{"formula": "face-centered cubic cobalt(111)", "case": "12.2 Å slab", "xc": "DFT (PBE)", "net magnetic moment [μB/atom]": 1.67}
{"formula": "tetragonal SrFe₂As₂ (Sr-122)", "sg": "I4/mmm", "case": "(100) face, 6.0 Å slab", "xc": "DFT (PBE)", "net magnetic moment [μB/atom]": 0.88}
{"formula": "tetragonal diiron arsenide", "xc": "DFT (PBE)", "net magnetic moment [μB/atom]": 1.12}
{"formula": "tetragonal VTiO₄", "sg": "I4̄m2", "xc": "DFT (PBE)", "net magnetic moment [μB/atom]": 0.16}
{"formula": "trigonal Zn₆Eu₃As₅P", "sg": "P31m", "xc": "DFT (PBEsol)", "net magnetic moment [μB/atom]": 1.39}
{"formula": "hcp Ni", "sg": "P63/mmc", "case": "(10-10) surface, 10.6 Å film", "xc": "DFT-LDA", "net magnetic moment [μB/atom]": 0.63}
{"formula": "tetragonal NiCs₂O₂(110)", "sg": "I4/mmm", "case": "12.3 Å slab", "xc": "DFT (PBEsol)", "net magnetic moment [μB/atom]": 0.40}
{"formula": "orthorhombic Co₂Fe₃Ti(100)", "sg": "Cmmm", "case": "4.0 Å slab", "xc": "AM05", "remark": "doubtful", "net magnetic moment [μB/atom]": 1.66}
{"formula": "NaCl-type gadolinium monosulfide", "xc": "DFT (PBEsol)", "remark": "not the ground state", "net magnetic moment [μB/atom]": 3.41}
{"formula": "rock-salt nickel oxide", "xc": "DFT (PBE)", "net magnetic moment [μB/atom]": 0.89}
{"formula": "cubic FeRu(110)", "sg": "Pm3̄m", "case": "10.5 Å slab", "xc": "vdW-DF-cx", "net magnetic moment [μB/atom]": 1.54}
{"formula": "orthorhombic VWNb₂O₈", "sg": "Cmm2", "xc": "DFT (PBEsol)", "remark": "not the ground state", "net magnetic moment [μB/atom]": 0.19}
{"formula": "LiFeO2", "sg": "I41/amd", "case": "(001) surface, 4.1 Å film", "xc": "DFT (PBEsol)", "net magnetic moment [μB/atom]": 1.06}
{"formula": "orthorhombic Co₃B (tricobalt boride)", "sg": "Pnma", "case": "(010) face, 9.8 Å slab", "xc": "r2SCAN meta-GGA", "net magnetic moment [μB/atom]": 1.11}
{"formula": "CoNiAg2Cu4", "sg": "P4/nmm", "xc": "DFT-LDA", "net magnetic moment [μB/atom]": 0.14}
{"formula": "CdI2-type iron(II) iodide", "case": "two-dimensional (2D) nanosheet, 1-layer", "xc": "rVV10", "net magnetic moment [μB/atom]": 1.33}
{"formula": "La (lanthanum)", "case": "film, in (0001) orientation,, thickness ≈ 12 Å, Sm substituted for the outermost La", "xc": "DFT (PBEsol)", "net magnetic moment [μB/atom]": 3.53}
{"formula": "1T-chromium ditelluride", "case": "two-dimensional (2D) nanosheet, 4L", "xc": "r2SCAN+rVV10", "net magnetic moment [μB/atom]": 0.87}
{"formula": "cubic Cs₂IrCl₆ (cesium hexachloroiridate(IV))", "sg": "Fm3̄m", "case": "(111) face, 11.7 Å slab", "xc": "DFT (PBEsol)", "net magnetic moment [μB/atom]": 0.11}
{"formula": "K2ReI3Cl3", "sg": "Fmm2", "xc": "AM05", "net magnetic moment [μB/atom]": 0.33}
{"formula": "NiMoSi", "case": "film, in (110) orientation,, around 10 Å in thickness, indices relative to the ordered structure's axes, outermost Mo exchanged for V", "xc": "r2SCAN meta-GGA", "net magnetic moment [μB/atom]": 0.51}
{"formula": "CdMnSe2", "sg": "R3m", "case": "(11-20) surface, 8.6 Å film", "xc": "DFT (PBE)", "net magnetic moment [μB/atom]": 1.25}
{"formula": "NiFe", "case": "(110) film, about 9 Å thick ({100} on the underlying cubic axes)", "xc": "DFT (PBE)", "net magnetic moment [μB/atom]": 1.69}
{"formula": "cubic Cu₇Co₄Si", "sg": "P4̄3m", "xc": "DFT (PBE)", "net magnetic moment [μB/atom]": 0.38}